Computed values

Ti-Pd-Pt-Ga compound TiPdPtGa [F-43m] / r2SCAN / titanium 3d occupation number per atom 2.7 / normalized first moment of the occupied Ti 3d projected density of states about E_F -2.74 eV / palladium 4d occupation number per atom 9.3 / normalized first moment of the occupied Pd 4d projected density of states about E_F -3.74 eV / platinum 5d occupation number per atom 8.9 / normalized first moment of the occupied Pt 5d projected density of states about E_F -4.18 eV
Sc5Sb2As2 [Cmce] / r2SCAN / arsenic 4s occupation number per atom 1.6 / normalized first moment of the occupied As 4s projected density of states about E_F -11.73 eV / arsenic 4p occupation number per atom 4.0 / normalized first moment of the occupied As 4p projected density of states about E_F -3.75 eV
HfPTe [Immm] / r2SCAN / hafnium 5d occupation number per atom 3.1 / normalized first moment of the occupied Hf 5d projected density of states about E_F -3.13 eV / phosphorus 3p occupation number per atom 3.5 / normalized first moment of the occupied P 3p projected density of states about E_F -3.45 eV / tellurium 5s occupation number per atom 1.7 / normalized first moment of the occupied Te 5s projected density of states about E_F -11.35 eV
Rh-Ir-Pt compound Rh12IrPt3 [P4/mmm] / r2SCAN / rhodium 4d occupation number per atom 8.1 / normalized first moment of the occupied Rh 4d projected density of states about E_F -3.07 eV / iridium 5d occupation number per atom 7.8 / normalized first moment of the occupied Ir 5d projected density of states about E_F -3.72 eV / platinum 5d occupation number per atom 8.8 / normalized first moment of the occupied Pt 5d projected density of states about E_F -4.06 eV
gold gallium tin antimonide Au7GaSn2Sb2 [I4/mmm] / r2SCAN / antimony 5p occupation number per atom 3.3 / normalized first moment of the occupied Sb 5p projected density of states about E_F -3.26 eV
foordite (SnNb2O6) / r2SCAN / tin 5s occupation number per atom 1.6 / occupied Sn 5s band center relative to the valence band maximum -3.69 eV / tin 5p occupation number per atom 1.0 / occupied Sn 5p band center relative to the valence band maximum -3.42 eV / niobium 4d occupation number per atom 2.5 / occupied Nb 4d band center relative to the valence band maximum -4.94 eV
HfFeRuSn [F-43m] / r2SCAN / tin 5s occupation number per atom 1.2 / occupied Sn 5s band center relative to the valence band maximum -9.15 eV / tin 5p occupation number per atom 2.8 / occupied Sn 5p band center relative to the valence band maximum -4.39 eV
C15H14N2O4 [C2/c] / r2SCAN+rVV10 / carbon 2p occupation number per atom 2.7 / occupied C 2p band center relative to the valence band maximum -4.76 eV / hydrogen 1s occupation number per atom 0.7 / occupied H 1s band center relative to the valence band maximum -5.20 eV / oxygen 2p occupation number per atom 4.4 / occupied O 2p band center relative to the valence band maximum -3.53 eV
Ni-Zn compound Ni3Zn2 [R-3m] / r2SCAN / nickel 3d occupation number per atom 9.0 / normalized first moment of the occupied Ni 3d projected density of states about E_F -1.61 eV / zinc 3d occupation number per atom 10 / normalized first moment of the occupied Zn 3d projected density of states about E_F -7.40 eV
Ni6BAs2 [P-62m] / r2SCAN / arsenic 4p occupation number per atom 3.8 / normalized first moment of the occupied As 4p projected density of states about E_F -5.64 eV
La2Ir4Sn3Sb [P-4m2] / r2SCAN / lanthanum 5d occupation number per atom 2.1 / normalized first moment of the occupied La 5d projected density of states about E_F -2.60 eV / lanthanum 4f occupation number per atom 0.2 / normalized first moment of the occupied La 4f projected density of states about E_F -1.79 eV / iridium 5d occupation number per atom 8.2 / normalized first moment of the occupied Ir 5d projected density of states about E_F -2.72 eV
Zn-Ga-Al compound ZnGaAl2 [P4/mmm] / r2SCAN / zinc 3d occupation number per atom 9.9 / normalized first moment of the occupied Zn 3d projected density of states about E_F -7.97 eV / gallium 4s occupation number per atom 1.2 / normalized first moment of the occupied Ga 4s projected density of states about E_F -6.26 eV / gallium 4p occupation number per atom 2.4 / normalized first moment of the occupied Ga 4p projected density of states about E_F -4.42 eV
Lu2(CN2)3 [R32] / r2SCAN / lutetium 5d occupation number per atom 1.3 / occupied Lu 5d band center relative to the valence band maximum -3.87 eV / lutetium 4f occupation number per atom 14 / occupied Lu 4f band center relative to the valence band maximum -2.93 eV / carbon 2p occupation number per atom 1.9 / occupied C 2p band center relative to the valence band maximum -4.72 eV
gold fluoride Au3F8 [P21/c] / r2SCAN+rVV10 / gold 5d occupation number per atom 8.8 / occupied Au 5d band center relative to the valence band maximum -2.92 eV / fluorine 2p occupation number per atom 5.5 / occupied F 2p band center relative to the valence band maximum -3.85 eV
Ti-Fe-In compound Ti6FeIn2 [Amm2] / r2SCAN / indium 5p occupation number per atom 2.7 / normalized first moment of the occupied In 5p projected density of states about E_F -2.25 eV
Sc4SeS4 [C2/m] / r2SCAN / scandium 3d occupation number per atom 1.8 / selenium 4p occupation number per atom 4.8 / normalized first moment of the occupied Se 4p projected density of states about E_F -5.10 eV / sulfur 3p occupation number per atom 4.8 / normalized first moment of the occupied S 3p projected density of states about E_F -4.57 eV
CaCu5-type GdCu5 / r2SCAN / gadolinium 5d occupation number per atom 2.4 / normalized first moment of the occupied Gd 5d projected density of states about E_F -2.84 eV / gadolinium 4f occupation number per atom 7.0 / normalized first moment of the occupied Gd 4f projected density of states about E_F -5.53 eV / copper 3d occupation number per atom 9.7 / normalized first moment of the occupied Cu 3d projected density of states about E_F -3.23 eV
calcium gold indium germanide Ca2Au3InGe4 [P-4m2] / r2SCAN / germanium 4s occupation number per atom 1.6 / normalized first moment of the occupied Ge 4s projected density of states about E_F -8.67 eV / germanium 4p occupation number per atom 3.2 / normalized first moment of the occupied Ge 4p projected density of states about E_F -3.48 eV
MgMn5Ti(PO4)6 [P1] / r2SCAN+U / manganese 3d occupation number per atom 5.0 / occupied Mn 3d band center relative to the valence band maximum -3.26 eV / titanium 3d occupation number per atom 1.9 / occupied Ti 3d band center relative to the valence band maximum -5.50 eV / phosphorus 3p occupation number per atom 1.0 / occupied P 3p band center relative to the valence band maximum -6.53 eV
Y-Pd-Zn compound Y2Pd3Zn5 [C2/c] / r2SCAN / yttrium 4d occupation number per atom 2.4 / normalized first moment of the occupied Y 4d projected density of states about E_F -2.23 eV / palladium 4d occupation number per atom 9.5 / normalized first moment of the occupied Pd 4d projected density of states about E_F -3.35 eV / zinc 3d occupation number per atom 10 / normalized first moment of the occupied Zn 3d projected density of states about E_F -7.34 eV
La-Sc-Ag compound LaSc2Ag [P4/mmm] / r2SCAN / silver 4d occupation number per atom 9.7 / normalized first moment of the occupied Ag 4d projected density of states about E_F -5.21 eV
titanium gold antimonide Ti10AuSb5 [I422] / r2SCAN / titanium 3d occupation number per atom 3.0 / normalized first moment of the occupied Ti 3d projected density of states about E_F -1.48 eV / gold 5d occupation number per atom 9.5 / normalized first moment of the occupied Au 5d projected density of states about E_F -5.70 eV / antimony 5s occupation number per atom 1.5 / normalized first moment of the occupied Sb 5s projected density of states about E_F -10.60 eV
MnAgAu6 [Amm2] / r2SCAN / manganese 3d occupation number per atom 5.4 / normalized first moment of the occupied Mn 3d projected density of states about E_F -3.78 eV / silver 4d occupation number per atom 9.9 / normalized first moment of the occupied Ag 4d projected density of states about E_F -4.78 eV / gold 5d occupation number per atom 9.8 / normalized first moment of the occupied Au 5d projected density of states about E_F -4.45 eV
Au-In-Bi compound Au3In2Bi [Cmcm] / r2SCAN / bismuth 6s occupation number per atom 1.9 / normalized first moment of the occupied Bi 6s projected density of states about E_F -10.89 eV / bismuth 6p occupation number per atom 3.2 / normalized first moment of the occupied Bi 6p projected density of states about E_F -3.14 eV